{"formula": "Al2AsSb", "sg": "P-4m2", "case": "-3% uniaxial strain along [100], other dimensions held", "xc": "rVV10", "orientationally averaged effective hole mass (harmonic average) [m_0]": 0.190}
{"formula": "InP (indium monophosphide)", "case": "uniaxial strain ε = -1% along [111]", "xc": "WC", "orientationally averaged effective hole mass (harmonic average) [m_0]": 0.110, "experimental value": "unstrained InP (F-43m): hole mass 0.64 m_e (weighted average)"}
{"formula": "ScGaAl2N4", "sg": "Cm", "case": "uniaxial strain ε = -3% along [010]", "xc": "PBE", "orientationally averaged effective hole mass (harmonic average) [m_0]": 1.155, "E(ε) − E(0) [meV per atom]": 8.598, "uniaxial normal stress (compression negative) [GPa]": -7.834}
{"formula": "Hf3S4Se2", "case": "sheet, +0.75% biaxial strain in its plane", "xc": "PBE", "orientationally averaged effective hole mass (harmonic average) [m_0]": 0.226, "E(ε) − E(0) [meV per atom]": 0.810, "average in-plane stress σ2D (+ tensile, − compressive) [N/m]": 0.664}
{"formula": "In6Ga2Te3Se5", "sg": "Pm", "case": "-1% biaxial strain in the (001) plane", "xc": "PBE+D3(BJ)", "remark": "doubtful: the gap is so narrow that the bands may be inverted", "orientationally averaged effective hole mass (harmonic average) [m_0]": 0.104}
{"formula": "Cs2SnCl3I3", "sg": "R3m", "xc": "PBE", "orientationally averaged effective hole mass (harmonic average) [m_0]": 0.877}
{"formula": "YScBN3", "sg": "Imm2", "xc": "PBEsol", "remark": "doubtful", "orientationally averaged effective hole mass (harmonic average) [m_0]": 1.160}
{"formula": "LaYAl2O6", "sg": "I-42m", "case": "uniaxial strain ε = -1.5% along [001]", "xc": "PBEsol", "remark": "doubtful", "orientationally averaged effective hole mass (harmonic average) [m_0]": 1.157}
{"formula": "Mg3ZnS4", "sg": "C2/m", "xc": "r²SCAN", "remark": "doubtful", "orientationally averaged effective hole mass (harmonic average) [m_0]": 0.729}
{"formula": "yavapaiite-type BaGeP2O8", "xc": "PBEsol", "remark": "doubtful", "orientationally averaged effective hole mass (harmonic average) [m_0]": 2.117}
{"formula": "Sn3SiO8", "sg": "R-3", "xc": "PBE", "remark": "doubtful: the k-points may have missed a band edge, or a crossing of bands", "orientationally averaged effective hole mass (harmonic average) [m_0]": 3.273}
{"formula": "Cd3ZnSSe3", "sg": "Cm", "case": "+1% (001) biaxial strain", "xc": "PBEsol", "orientationally averaged effective hole mass (harmonic average) [m_0]": 0.208, "E(ε) − E(0) [meV per atom]": 0.938, "mean in-plane stress (negative in compression) [GPa]": 0.687}
{"formula": "Mo2SeTe3", "sg": "P-6m2", "xc": "LDA", "orientationally averaged effective hole mass (harmonic average) [m_0]": 1.481}
{"formula": "HfOS (hafnium oxysulfide)", "sg": "P213", "xc": "PBE", "orientationally averaged effective hole mass (harmonic average) [m_0]": 0.606}
{"formula": "Pb2HfTiO6", "sg": "P4mm", "xc": "PBEsol", "orientationally averaged effective hole mass (harmonic average) [m_0]": 0.520, "total energy with respect to the P4/mmm structure [meV per atom]": -37.84}
{"formula": "weberite-type Y3TaO7", "sg": "C2221", "xc": "optB88-vdW", "orientationally averaged effective hole mass (harmonic average) [m_0]": 1.873}
{"formula": "BaAl2ZrO6", "sg": "R32", "xc": "r2SCAN+D3(BJ)-ATM", "orientationally averaged effective hole mass (harmonic average) [m_0]": 1.068}
{"formula": "GeSi3O8", "sg": "C2", "case": "+1.6% (001) biaxial strain", "xc": "PBE+D3(BJ)", "orientationally averaged effective hole mass (harmonic average) [m_0]": 2.401}
{"formula": "ScCu2InO4", "sg": "P-3m1", "xc": "mBJ", "remark": "doubtful", "orientationally averaged effective hole mass (harmonic average) [m_0]": 2.215}
{"formula": "HfTiO4 (hafnium titanate)", "sg": "P-4m2", "case": "at 3 GPa", "xc": "PBEsol", "remark": "doubtful", "orientationally averaged effective hole mass (harmonic average) [m_0]": 1.126}
{"formula": "Mg3ZnSn2O8", "sg": "R-3m", "case": "ε = +1.6% along [0001], all other strain components zero", "xc": "PBEsol", "remark": "doubtful", "orientationally averaged effective hole mass (harmonic average) [m_0]": 1.886}
{"formula": "AlTaO4", "sg": "Cmc21", "case": "+6.75% shear strain between [001] and [010]", "xc": "r²SCAN", "remark": "doubtful", "orientationally averaged effective hole mass (harmonic average) [m_0]": 1.383}
{"formula": "BaZnAsF", "sg": "P4/nmm", "xc": "PBE", "remark": "doubtful: the gap is so narrow that the bands may be inverted", "orientationally averaged effective hole mass (harmonic average) [m_0]": 0.393}
{"formula": "ScSb3Se4Te2", "sg": "R3m", "case": "+1% uniaxial strain along [0001]", "xc": "PBE+D3(BJ)", "remark": "doubtful: the gap is so narrow that the bands may be inverted", "orientationally averaged effective hole mass (harmonic average) [m_0]": 0.123}